DFT results

* CaCo2F6 (P-31m), (10-10) surface, ending in half a plane of CaF2 over CoF2, from the bulk band edges: HSE06 hybrid DFT electron affinity 1.7 eV
* (201)-oriented Sr3GaP3 surface (Cmce, #64), outermost layer Sr, subsurface P, P, Sr and Ga, from the bulk band edges: HSE06 hybrid DFT electron affinity 2.8 eV
* (110)-oriented Rb2WCl6 surface (C2/m, #12), outermost layer RbCl3, subsurface W, from the bulk band edges: HSE06 hybrid DFT electron affinity 4.3 eV
* In3AlSb4 (I-42m), (001) surface, ending in half a plane of In over 2 Sb, from the bulk band edges: r²SCAN+rVV10 electron affinity 4.0 eV
* LuPS4 (P21/c), (010) surface, ending in half a plane of S over half a plane of S, Lu, PS, 2 S, PS, Lu, 2 S, 2 S and Lu, from the bulk band edges: HSE06 hybrid DFT electron affinity 4.1 eV
* (112)-oriented BaYFe2O5 surface (P4/mmm, #123), outermost layer Fe, subsurface 2 O, from the bulk band edges: HSE06 hybrid DFT electron affinity 1.7 eV
* (01-13)-oriented Ca3Cu2Zn2As4 surface (P-3m1, #164), outermost layer Zn, subsurface As, from the bulk band edges: r2SCAN meta-GGA electron affinity 3.1 eV
* (001)-oriented Ba2Si5N8 surface (Pmn2_1, #31), outermost layer Si, subsurface BaN2, from the bulk band edges: r2SCAN meta-GGA electron affinity -0.3 eV
* (011)-oriented SrRh2O4 surface (Pmmn, #59), outermost layer half a plane of O, subsurface Sr, from the bulk band edges: HSE06 hybrid DFT electron affinity 2.3 eV
* Cs2Cr(SO4)2·6H2O (P21/c), (010) surface, ending in O over H, from the bulk band edges: r²SCAN+U electron affinity 1.8 eV
* (10-12)-oriented CdZnSeS surface (P3m1, #156), outermost layer half a plane of Cd, subsurface Se, from the bulk band edges: r2SCAN meta-GGA electron affinity 4.2 eV
* GaAl7N8 (Cm), (001) surface, ending in GaAlN2 over Al2N2, from the bulk band edges: HSE06 hybrid DFT electron affinity 1.5 eV
* (100)-oriented Si2Se3S surface (Cm, #8), outermost layer Se, subsurface S, from the bulk band edges: r²SCAN+rVV10 electron affinity 3.9 eV
* C14H12N4PbS2 (Pc), (100) surface, ending in H over half a plane of C, N, H (out of HS) and C, from the bulk band edges: r²SCAN+rVV10 electron affinity 2.8 eV
* (011)-oriented ZnSnAsP surface (I2_12_12_1, #24), outermost layer half a plane of As, subsurface Zn, from the bulk band edges: HSE06 hybrid DFT electron affinity 3.7 eV
* (210)-oriented NaCl-type LaN surface, outermost layer LaN, subsurface LaN, from the bulk band edges: r2SCAN meta-GGA electron affinity 2.4 eV
* (100)-oriented RbAu surface (Pm-3m, #221), outermost layer half a plane of Au, subsurface Rb, from the bulk band edges: r2SCAN meta-GGA electron affinity 4.3 eV
* (001)-oriented La3BiO7 surface (Cmcm, #63), outermost layer 2 O, subsurface LaBi, from the bulk band edges: HSE06 hybrid DFT electron affinity 3.8 eV
* (11-20)-oriented Ag3AsSe3 surface (R3c, #161), outermost layer Se, subsurface half a plane of As and Ag, from the bulk band edges: r2SCAN meta-GGA electron affinity 3.9 eV
* (01-14)-oriented TlAl(SO4)2 surface (P-3m1, #164), outermost layer 2 O, subsurface O, from the bulk band edges: HSE06 hybrid DFT electron affinity 1.0 eV
* SnO(SO4) (C2/c), (010) surface, ending in 2 O over S, 2 O, O and 2 Sn, from the bulk band edges: r2SCAN meta-GGA electron affinity 7.4 eV
* (10-2)-oriented NaBC6H3F5 surface (P2_1, #4), outermost layer F, subsurface H, from the bulk band edges: r²SCAN+rVV10 electron affinity 2.2 eV
* (011)-oriented Ag2NiGaF7 surface (Imma, #74), outermost layer Ag (out of AgNi2Ga), subsurface 3 F, from the bulk band edges: r²SCAN+U electron affinity 4.4 eV
* CaTi2F10 (C2), (10-2) surface, ending in F over F and CaTi2F6, from the bulk band edges: r2SCAN meta-GGA electron affinity 5.2 eV
* (110)-oriented LaYV2O8 surface (I-4m2, #119), outermost layer 2 O, subsurface LaV, from the bulk band edges: HSE06 hybrid DFT electron affinity 3.7 eV
* (001)-oriented 6H-perovskite Ba3CaSb2O9 surface, outermost layer half a plane of Ca, subsurface O, from the bulk band edges: HSE06 hybrid DFT electron affinity -0.2 eV
* (210)-oriented Ag2CdGeS4 surface (Pna2_1, #33), outermost layer Ag, subsurface AgS, from the bulk band edges: r2SCAN meta-GGA electron affinity 4.5 eV
* (010)-oriented Zr6O11 surface (Pmm2, #25), outermost layer Zr3O6, subsurface Zr3O5, from the bulk band edges: r2SCAN meta-GGA electron affinity 2.1 eV
* (100)-oriented Mg2Si2As3P surface (C2, #5), outermost layer half a plane of As, subsurface MgSi, from the bulk band edges: r2SCAN meta-GGA electron affinity 4.1 eV
* (30-1)-oriented Mg2Cd2TeSe3 surface (C2, #5), outermost layer Mg2Cd2TeSe3, subsurface Mg2Cd2TeSe3, from the bulk band edges: HSE06 hybrid DFT electron affinity 4.0 eV
* C30H28Co2N6O10 (P-1), (10-1) surface, ending in H (out of CH2) over 3 H (out of C2H3O), C2H2 (out of C3H3), C, 2 N (out of CoHN2), 2 C (out of C2O), CO (out of CNO), 2 H, C (out of CH), H, H, O, H, CH, half a plane of H, CN (out of CNO), C2O, CoHN2, C, C3H2 (out of C3H3) and C2H3O, from the bulk band edges: r²SCAN+rVV10 electron affinity 2.5 eV
* (110)-oriented AgZn2AlTe4 surface (I-42m, #121), outermost layer Te, subsurface 2 Zn, from the bulk band edges: HSE06 hybrid DFT electron affinity 3.6 eV